Computed values

the gas-phase dissociative electron attachment e⁻ + CFClBr2 → CFClBr⁻ + Br
functional: CCSD(T)//ωB97X-D3(BJ)
remark: not checked against measurements
E_th (thermochemical, 0 K): 0.27 eV

the gas-phase dissociative ionization e⁻ + MoO2(OiPr) → MoO(OiPr) + O⁺ + 2 e⁻
functional: PBE0-D3(BJ)//ωB97X-D3(BJ)
remark: not checked against measurements
E_th (thermochemical, 0 K): 19.99 eV

the gas-phase dissociative ionization e⁻ + IrHCl3 → IrCl3 + H⁺ + 2 e⁻
functional: B2GP-PLYP-D3(BJ)//ωB97X-D3(BJ)
remark: not checked against measurements
E_th (thermochemical, 0 K): 16.22 eV

the gas-phase ion-pair formation e⁻ + CF3CH2I → CF3⁻ + CH2I⁺ + e⁻, parent molecule: 1,1,1-trifluoro-2-iodoethane
functional: B2GP-PLYP-D3(BJ)//ωB97X-D3(BJ)
remark: not checked against measurements
E_th (thermochemical, 0 K): 10.66 eV

gas-phase dissociative ionization e⁻ + SnCp(OH) → Sn(OH)⁺ + Cp + 2 e⁻
functional: r2SCAN-D4//ωB97X-D3(BJ)
remark: not checked against measurements
E_th (thermochemical, 0 K): 9.40 eV

gas-phase DEA reaction WSCl3 + e⁻ → WCl3 + S⁻
functional: ωB97M-V//ωB97X-D3(BJ)
remark: not checked against measurements
E_th (thermochemical, 0 K): 2.63 eV

gas-phase dissociative ionization e⁻ + SiF3(OMe) → SiF2(OMe) + F⁺ + 2 e⁻
functional: B2GP-PLYP-D3(BJ)//ωB97X-D3(BJ)
remark: not checked against measurements
E_th (thermochemical, 0 K): 24.34 eV

gas-phase dissociative electron attachment e⁻ + AlMe2Et → AlMeEt + CH3⁻
functional: CCSD(T)//ωB97X-D3(BJ)
remark: not checked against measurements
E_th (thermochemical, 0 K): 3.47 eV

the gas-phase dissociative electron attachment e⁻ + InMe(OMe)2 → In(OMe)2⁻ + CH3
functional: CCSD(T)//ωB97X-D3(BJ)
remark: not checked against measurements
E_th (thermochemical, 0 K): 0.04 eV

the gas-phase ion-pair formation e⁻ + Mo(CO)5(PF3) → Mo(CO)5⁺ + PF3⁻ + e⁻
functional: r2SCAN-D4//ωB97X-D3(BJ)
remark: not checked against measurements
E_th (thermochemical, 0 K): 10.25 eV

gas-phase DEA reaction SiFClBr2 + e⁻ → SiFClBr + Br⁻
functional: r2SCAN-D4//ωB97X-D3(BJ)
remark: not checked against measurements
E_th (thermochemical, 0 K): 0.56 eV

the gas-phase dissociative ionization e⁻ + SeO2F → SeO2⁺ + F + 2 e⁻
functional: B2GP-PLYP-D3(BJ)//ωB97X-D3(BJ)
remark: not checked against measurements
E_th (thermochemical, 0 K): 13.42 eV

the gas-phase ion-pair formation e⁻ + IrF(CO) → Ir(CO)⁺ + F⁻ + e⁻
functional: PBE0-D3(BJ)//ωB97X-D3(BJ)
remark: not checked against measurements
E_th (thermochemical, 0 K): 9.53 eV

gas-phase dissociative ionization e⁻ + CuH(dmap) → CuH + dmap⁺ (rearranged) + 2 e⁻, dmap: 1-dimethylamino-2-propoxo
functional: B2GP-PLYP-D3(BJ)//ωB97X-D3(BJ)
remark: not checked against measurements
E_th (thermochemical, 0 K): 6.97 eV

gas-phase dissociative ionization e⁻ + P2 → P⁺ + P + 2 e⁻, parent molecule: diphosphorus
functional: PBE0-D3(BJ)//ωB97X-D3(BJ)
remark: not checked against measurements
E_th (thermochemical, 0 K): 15.32 eV

gas-phase dissociative electron attachment e⁻ + AlMe3(C2H4) → AlMe2(C2H4) + CH3⁻
functional: r2SCAN-D4//ωB97X-D3(BJ)
remark: not checked against measurements
E_th (thermochemical, 0 K): 2.45 eV

capture of a free electron by vapor-phase Ir(NH2)3 with dissociation to Ir(NH2)2⁻ + NH2
functional: ωB97M-V//ωB97X-D3(BJ)
remark: not checked against measurements
E_th (thermochemical, 0 K): 2.24 eV

gas-phase dissociative ionization e⁻ + SiH3(OEt) → SiH3 + OEt⁺ (rearranged) + 2 e⁻
functional: ωB97M-V//ωB97X-D3(BJ)
remark: not checked against measurements
E_th (thermochemical, 0 K): 10.95 eV

the gas-phase dissociative electron attachment e⁻ + Zn(OH) → Zn + OH⁻
functional: ωB97M-V//ωB97X-D3(BJ)
remark: not checked against measurements
E_th (thermochemical, 0 K): 0.04 eV

gas-phase ion-pair formation e⁻ + Ru(acac)2(CO) → Ru(acac)(CO)⁺ + acac⁻ + e⁻, acac: acetylacetonato
functional: ωB97M-V//ωB97X-D3(BJ)
remark: not checked against measurements
E_th (thermochemical, 0 K): 8.11 eV

gas-phase dissociative ionization e⁻ + Al(CH2SiMe3)Cl2 → AlCl2 + CH2SiMe3⁺ (rearranged) + 2 e⁻
functional: PBE0-D3(BJ)//ωB97X-D3(BJ)
remark: not checked against measurements
E_th (thermochemical, 0 K): 9.93 eV

gas-phase electron-impact dissociative ionization e + SiHClI → SiHCl⁺ + I + 2e
functional: CCSD(T)//ωB97X-D3(BJ)
remark: not checked against measurements
E_th (thermochemical, 0 K): 10.98 eV

the gas-phase dissociative ionization e⁻ + RuMeF → RuF + CH3⁺ + 2 e⁻
functional: ωB97M-V//ωB97X-D3(BJ)
remark: not checked against measurements; unsure, as CCSD(T) disagrees
E_th (thermochemical, 0 K): 12.07 eV

the gas-phase dissociative ionization e⁻ + BCl3(PMe3) → BCl3⁺ + PMe3 + 2 e⁻
functional: ωB97M-V//ωB97X-D3(BJ)
remark: not checked against measurements
E_th (thermochemical, 0 K): 12.66 eV

the gas-phase dissociative ionization e⁻ + Si(tBu)F2 → Si(tBu)F⁺ + F + 2 e⁻
functional: CCSD(T)//ωB97X-D3(BJ)
remark: not checked against measurements
E_th (thermochemical, 0 K): 13.37 eV

gas-phase dissociative electron attachment e⁻ + TiCl4(NMe3) → TiCl3(NMe3)⁻ + Cl
functional: B2GP-PLYP-D3(BJ)//ωB97X-D3(BJ)
remark: not checked against measurements
E_th (thermochemical, 0 K): 1.84 eV

the gas-phase dissociative ionization e⁻ + PCl2(OiPr) → PCl(OiPr) + Cl⁺ + 2 e⁻
functional: PBE0-D3(BJ)//ωB97X-D3(BJ)
remark: not checked against measurements
E_th (thermochemical, 0 K): 16.51 eV

gas-phase dissociative ionization e⁻ + InMe2(OAc) → InMe2⁺ + OAc + 2 e⁻
functional: B2GP-PLYP-D3(BJ)//ωB97X-D3(BJ)
remark: not checked against measurements
E_th (thermochemical, 0 K): 10.35 eV

ion-pair production in the gas phase (e + PtOCl → PtCl⁺ + O⁻ + e)
functional: B2GP-PLYP-D3(BJ)//ωB97X-D3(BJ)
remark: not checked against measurements; a ground state's spin is unsure
E_th (thermochemical, 0 K): 12.04 eV

gas-phase dissociative electron attachment e⁻ + Sn(tBu)(NMe2) → Sn(tBu)⁻ + NMe2
functional: B2GP-PLYP-D3(BJ)//ωB97X-D3(BJ)
remark: not checked against measurements
E_th (thermochemical, 0 K): 1.70 eV

gas-phase dissociative electron attachment e⁻ + GaMe2Ph → GaMePh⁻ + CH3
functional: ωB97M-V//ωB97X-D3(BJ)
remark: not checked against measurements
E_th (thermochemical, 0 K): 2.01 eV

dissociative (e,2e) reaction of gas-phase ZnI yielding Zn⁺ and atomic I
functional: CCSD(T)//ωB97X-D3(BJ)
remark: not checked against measurements
E_th (thermochemical, 0 K): 10.39 eV